Calculated properties

At the GGA-PBEsol level, C at the coincidence interface of Cu(111) with C-terminated 3C-SiC(-1-1-1) (interfacial solute density of one atom per 0.72 nm², 13:9 surface cells in coincidence at 13.9°, SiC side strained by -1.4% and -1.4%) (remark: the same calculation in r2SCAN missed its lab check; an idealized interface, with no sites tried inside the SiC; includes a transfer of charge that parted faces wouldn't have) shows a Rice-Wang change in work of separation per solute atom, solute on the SiC fracture surface (negative if embrittling) of -1.85 eV.
At the ωB97M-V/SMD//B3LYP-D4 level, the fifth intermediate in the aqueous cleavage of the Si-N bond of Si(NH2)3-N(SiH3)2 (a cluster model of silicon nitride) by HF with HCl (3 further explicit waters, etchant at 1 mol/L, its parts already together, associative path; at this point: adduct) shows a Wiberg bond order (WBO) of the silicon–nitrogen bond to the leaving group of 0.41, an IAO charge on the central Si atom of 1.75 e and an IAO charge on the leaving N of -1.09 e.
According to r²SCAN, the N<sub>i</sub>–Si<sub>Hf</sub> center in monoclinic HfO<sub>2</sub> (charge +2, C1 symmetry, local vibrational mode: the 2nd highest of 4, an asymmetric O-N-O stretch) (remark: its lab check passed, but had no case like this) has a Δω<sub>harm</sub> (¹⁴N → ¹⁵N at the defect N) of -25.1 cm^-1.
At the r²SCAN level, Fe<sub>Ga</sub> in corundum-type Ga<sub>2</sub>O<sub>3</sub> (remark: this charge state isn't settled) shows a Bader charge on Fe for defect charge state q = +1 of 1.94 e.
According to ωB97X-D3(BJ), gaseous Ir(C5Me5)(C2H4)2⁺ (doublet, cation of: bis(ethylene)(pentamethylcyclopentadienyl)iridium) has a Hirshfeld partial charge on iridium of 0.27 e, a Hirshfeld charge on the pentamethylcyclopentadienyl ligand of 0.52 e, a least positive Hirshfeld charge on one ethylene ligand of 0.09 e, a most positive Hirshfeld charge on one ethylene ligand of 0.12 e, a Hirshfeld spin population on the Ir atom of 0.42 and a Hirshfeld spin population on the pentamethylcyclopentadienyl ligand of 0.29.
At the LDA on rescaled PBEsol geometries level, the (111) facet of CoSi<sub>2</sub> (fluorite structure, unreconstructed, terminated by a complete Si-Co-Si trilayer) (remark: not checked against measurements) shows a surface energy σ of 1.8 J/m^2.
At the scalar-relativistic LDA level, an isolated pair of neutral Co and Cu atoms (lowest electronic state found, relative to the separate atoms) (remark: not checked against measurements) shows a potential energy of interaction with the atoms 0.6 Å apart of 628.1 eV, a potential energy of interaction with the atoms 0.7 Å apart of 357.6 eV, a potential energy of interaction with the atoms 0.8 Å apart of 214.6 eV, a potential energy of interaction with the atoms 0.9 Å apart of 128.6 eV, a potential energy of interaction with the atoms 1 Å apart of 76.05 eV and a potential energy of interaction with the atoms 1.1 Å apart of 44.69 eV.
At the GGA-PBEsol level, a 3-atom In cluster on a free monolayer of MoS2, with one top S in 16 missing (unreacted with the surface) (remark: the same calculation in r2SCAN+rVV10 missed its lab check; only one of the forms has an atom in the vacancy; a much lower form may have been missed; the heaped form may be barely stable, or a saddle; the flat form isn't level) shows an energy of the heaped or upright form less the flat-lying form of 2.40 eV.
According to r²SCAN, an O atom (neighbours Ga at 1.81 Å (which has 4 O), In at 2.09 Å (5 O), Zn at 2.18 Å (5 O), In at 2.41 Å (5 O)) in low-density amorphous InGaZnO<sub>4</sub> (4.75 g/cm³) (quenched sample no. 8, free of defects) (remark: not checked against measurements; a learned potential made the glass) has an initial-state ΔBE(O 1s) vs. the O mean in the defect-free film of -0.12 eV.
At the transition-state theory on r²SCAN+rVV10 level, the reaction Ru(chd)(CO)3 → Ru(chd)(CO)2* + CO (Ru(chd)(CO)3 = tricarbonyl(1,3-cyclohexadiene)ruthenium) on OH- and NH-terminated β-Si<sub>3</sub>N<sub>4</sub>(0001) (6.0 OH/nm², 6.0 NH/nm²) (1.50 nm² periodic slab, gas held at 10 Pa) (remark: this method missed its lab check on sticking probabilities; the slab has a lower form) shows an Arrhenius activation energy of the reaction from the adsorbed state at 250 °C of 1.52 eV, a log10 of the pre-exponential factor for the reaction from the adsorbed state in s⁻¹ at 250 °C of 13.2, a log k (base 10, k in s⁻¹) for the surface reaction from the adsorbed state at 250 °C of -1.4, a decadic logarithm of the reverse reaction rate constant, k in s⁻¹, at 250 °C of 10.6 and a log10 of the reaction probability at 250 °C of -13.9.
According to PBEsol ΔSCF on HSE06 geometries, a Si atom (bonded to 3 O at 1.60 to 1.66 Å and 1 Ga at 2.62 Å; 1.5 Å from the defect's centre; 1.8 Å into the amorphous SiO2 from the interface at the Ga face (0001) of GaN) at an O vacancy (charge 0; 1.2 Å into the amorphous SiO2 from the interface at the Ga face (0001) of GaN) in a stack of SiO<sub>2</sub>/GaN stack with interfaces on the polar GaN faces (remark: atoms' shifts narrowly missed their lab check; one small model of the interface; the frozen core made Si's shifts 12% too large in test molecules) has an E<sub>B</sub>(Si 2p, with defect) − E<sub>B</sub>(Si 2p, same atom without defect) of -0.32 eV, an initial-state term of ΔE<sub>B</sub>(Si 2p) relative to the same atom in the defect-free model of 0.48 eV and a core-hole screening contribution to the Si 2p shift with respect to the same atom in the absence of the defect of -0.80 eV.
At the PBEsol on rescaled r²SCAN geometries level, a free-standing 4.05 nm thick (110) film of Cu (space group Fm-3m) (32 atomic layers, 300 K, current along [1-10]) (remark: not checked against measurements) shows a conductance per unit width in the ballistic limit (Fermi energy shifted by -0.2 eV) of 60.1 G₀/nm, a conductance per unit width in the ballistic limit (Fermi energy shifted by -0.1 eV) of 60.0 G₀/nm, a conductance per unit width in the ballistic limit (Fermi energy shifted by +0.1 eV) of 61.6 G₀/nm and a conductance per unit width in the ballistic limit (Fermi energy shifted by +0.2 eV) of 62.1 G₀/nm.
According to transition-state theory on HSE06-D3(BJ)//r²SCAN+rVV10 with a ωB97M-V cluster correction, the etch step (*O)3SnF + HCl(g) → (*O)2SnClF···*OH (HCl adding across the Sn-O back bond; Sn in place of the reacting Si atom) on low-cristobalite SiO<sub>2</sub>(101) carrying 4.9 single silanol (≡Si–OH) sites per nm² (supercell cross-section 1.63 nm²) (remark: r2SCAN+rVV10 missed its lab check on barriers) has a decadic logarithm of the barrier-crossing frequency per vacant site in s⁻¹ from the gas at 1 Torr and 25 °C of 4.1, a decadic logarithm of the barrier-crossing frequency per vacant site in s⁻¹ from the gas at 1 Torr and 250 °C of 3.4, a decadic logarithm of the barrier-crossing frequency per vacant site in s⁻¹ from the gas at 1 Torr and 600 °C of 3.1, a log10 k (k in s⁻¹, reaction from the adsorbed state, 25 °C) of 6.5, a log10 k (k in s⁻¹, reaction from the adsorbed state, 250 °C) of 8.9 and a log10 k (k in s⁻¹, reaction from the adsorbed state, 600 °C) of 10.2.
According to r²SCAN+rVV10, the ligand transfer F* + AlCl(CH3)2 → CH3* + AlFCl(CH3), which hands CH3 to a top Zn atom (originally bonded to 5 F) on (110) ZnF<sub>2</sub> surface (1.65 nm^2 surface supercell) has a bond distance of the new C–Zn bond in the final state of 1.94 Å.
According to LAK on r²SCAN geometries, a Ga atom (neighbours O at 1.81, 1.81 and 1.92 Å; nearest metal Zn at 2.55 Å; 3.02 Å from the defect) with the most spin in its sphere at an O vacancy holding one H (charge 0; as H on metal; the missing O was bonded to 2 Ga and 1 Zn; nearest metals Zn at 1.6 Å, Ga at 1.8 Å, Zn at 3.0 Å, Ga at 3.0 Å and Zn at 3.4 Å) in amorphous Ga-Zn-O with Ga:Zn = 1:2 (remark: a learned potential made the glass; this form is never the stable one in HSE06) has a site-projected s spin magnetisation (PAW sphere) of 0.060 electrons, a p-electron spin moment of the atom within its PAW sphere of 0.101 electrons and a d component of the site-projected spin magnetisation (PAW sphere) of 0.018 electrons.
According to ωB97M-V//ωB97X-D3(BJ), the gas-phase dissociation Mg(NH2)(NEt2)⁻ → Mg(NEt2)⁻ + NH2 (remark: not checked against measurements) has an E<sub>diss</sub> at 0 K of 2.64 eV.
According to rev-vdW-DF2//r²SCAN+rVV10, the reaction HfCp(NMe2)3 → Hf(C5H5)(NMe2)2* + NMe2* (HfCp(NMe2)3 = (cyclopentadienyl)tris(dimethylamido)hafnium) at a full inhibitor layer of methanethiol (bound by MeSH → CH3S* + ½ H2; 8.1 per nm²) on bare W(110) slab (simulation cell cross-section 1.48 nm²) (remark: not checked against measurements; a surface atom is drawn up, over an unknown barrier; from a constrained structure, not a true saddle) has a saddle-point energy relative to the isolated reactants of 5.16 eV, a transition-state energy relative to the adsorbed state of 5.78 eV and an inhibitor-induced shift in transition-state energy (inhibited minus uninhibited surface, each at its best site) of 7.54 eV.
According to r²SCAN, substitutional Zr at the Ni site of the Σ5 (310)[001] symmetric tilt grain boundary in CsCl-type NiAl (solute coverage of one atom per 0.78 nm²) (remark: not checked against measurements; the host has moments that may be an artifact) has a solute-induced change in the work of separation per solute atom in the Rice-Wang model, lowest-energy site on either fracture surface (negative = embrittling) of -0.67 eV, a Δ(2γ_int), solute at its most stable site on either fracture surface of -0.14 J/m^2 and an E<sub>seg</sub>^FS (substitutional in bulk NiAl → lowest-energy site on either fracture surface, negative = bound) of -3.34 eV.
According to r²SCAN ΔSCF, a metal with a share of the trapped electrons at an O vacancy holding one H (charge -1; with two electrons trapped on metals) in amorphous In<sub>2</sub>O<sub>3</sub> (remark: not checked against measurements; a learned potential made the glass; without the cell's charged background, about 0.2 eV higher per unit of positive charge; most sites may ionize in a larger cell; some sites include a lasting rearrangement of the glass; most sites are probably less stable than at charge +1) has an avg. ΔBE(In 3d) (5 In sites, vs. mean In BE of the defect-free film) of -0.35 eV, a minimum In 3d core-level binding-energy shift over 5 In sites (relative to the In mean in the defect-free film) of -0.61 eV and a highest indium 3d binding-energy shift among the 5 sites occupied by indium, with that element's mean in the defect-free film taken as zero of -0.07 eV.
At the HSE06 (relaxed in HSE06) + transition-state theory with r²SCAN prefactors level, interstitial H in amorphous In-Ga-Zn oxide (In:Ga:Zn = 3:2:1) (174-atom sample no. 2) (remark: a learned potential made the glass; the activation energy is too high, to judge by measurements) shows a log₁₀(D / cm² s⁻¹) in charge state +1 at 100 °C of -15.4, a log₁₀(D / cm² s⁻¹) in charge state +1 at 200 °C of -12.5, a log₁₀(D / cm² s⁻¹) in charge state +1 at 300 °C of -10.6 and a log₁₀(D / cm² s⁻¹) in charge state +1 at 400 °C of -9.3.
According to ωB97M-V without VV10//ωB97X-D3(BJ), gaseous W(CO)3(NH3) (name: amminetricarbonyltungsten) (remark: not checked against measurements) has an average static electronic dipole polarizability of 16.1 Å3.
According to RPBE//rev-vdW-DF2, *IrO(CH<sub>2</sub>CHCHCH<sub>2</sub>) → *Ir(CH<sub>2</sub>CHCHCH<sub>2</sub>) + *O over Ir(111) (remark: this method puts whole depositions too far uphill) has a Δ<sub>r</sub>E for separately adsorbed species of -0.36 eV.
According to optB88-vdW//rev-vdW-DF2, the reaction Ni(acac)2(g) + 2 SiH2I2(g) → NiSi2(s) + 3 C2H2(g) + 4 CO(g) + 4 H2(g) + 4 HI(g) (acac: acetylacetonate) (remark: this method missed its lab check, putting depositions too far uphill) has a reaction energy (electronic) of 14.65 eV, a ΔG at 200 °C with each gas at 1 bar of 4.94 eV, a ΔG at 300 °C with each gas at 1 bar of 3.25 eV and a ΔG at 400 °C with each gas at 1 bar of 1.54 eV.
At the B2GP-PLYP-D3(BJ)//ωB97X-D3(BJ) level, the reaction PbO<sub>2</sub>(g) + e⁻ → PbO⁻(g) + O(g) (remark: not checked against measurements) shows a thermodynamic threshold energy at 0 K of 0.83 eV.